amorphous SiO2 with 4.1 OH/nm², reaction O-[C3H9Si]* + AlMe2(OiPr) → O-AlMe(OiPr)* + [C3H9Si]Me (AlMe2(OiPr) = isopropoxodimethylaluminium) at a full inhibitor layer of (dimethylamino)trimethylsilane (bound by SiMe3(NMe2) + H* → SiC3H9* + C2H7N; 2.8 per nm²), 1.45 nm² slab cell, gas phase at 10 Pa by transition-state theory on HSE06-D3(BJ)//r2SCAN+rVV10 (remark: not checked against measurements; one patch of a glass that a learned potential made; the slab has a lower form; with estimated vibrations) → log10 of the site-normalised net rate (s⁻¹) at 150 °C, parallel reactions not considered -17.4, log10 of the site-normalised net rate (s⁻¹) at 250 °C, parallel reactions not considered -14.9, log10 of the site-normalised net rate (s⁻¹) at 350 °C, parallel reactions not considered -13.2